Calculated properties

Ca2PbO4 (Pbam) by r²SCAN => r2SCAN high-frequency relative permittivity 4.26
ilmenite CdSnO3 (R-3) by r²SCAN => r2SCAN high-frequency relative permittivity 4.33
LaMoO4 (P2_1/c) by r²SCAN => r2SCAN high-frequency relative permittivity 6.07
Ga4GeAs2Se (I-42m) by r²SCAN => r2SCAN high-frequency relative permittivity 11.79